Computed values

Within r²SCAN, ordered PdGe0.5Si0.5 (No. 31) (remark: doubtful: it includes the strain energy of another functional's geometry) is found to have an E_f of -0.5 eV/atom.

Ge2NiPd3Si2 (No. 6) (-0.75% [100] uniaxial strain) was studied in PBE, where its distance from nickel to the furthest atom in its first coordination sphere equals 2.480 angstrom and its mean ε_trans equals 0.264 %.